Ta4Nb3 in P6/mmm
functional: GGA-PBEsol
heat of formation: 0.15 eV per atom

SrAg2Te2 in P-3m1
functional: GGA-PBEsol
remark: without LO-TO splitting
highest Γ-point phonon frequency: 131 cm^-1

β-TeO3, +0.8% biaxial strain in the (10-10) plane
functional: GGA-PBEsol
static k value: 15.0

orthorhombic Sc2AlN3 in Immm, at 6 GPa
functional: DFT-LDA
calculated electronic band gap: 0.32 eV

tetragonal Ti4CoP in I422
functional: GGA-PBEsol
density of states within about 0.2 eV of the Fermi energy: 1.239 states/eV per atom
isotropic shear modulus μ (Hill approximation): 48.62 GPa
Young's modulus (Voigt–Reuss–Hill average): 132.4 GPa
C11: 210.3 GPa
C12: 156.1 GPa
C13: 121.3 GPa

hexagonal LaCuAs in P6_3/mmc, on the lattice of LaAgAs
functional: optPBE-vdW
lowest zone-center optical phonon frequency (negative if imaginary): 67.35 cm^-1

orthorhombic Sc5AlN6 in Pmmm
functional: GGA-PBEsol
incompressibility: 217 GPa

orthorhombic MoAl2Cu in Pmmm
functional: HSE
volume per atom: 14.2 Å^3/atom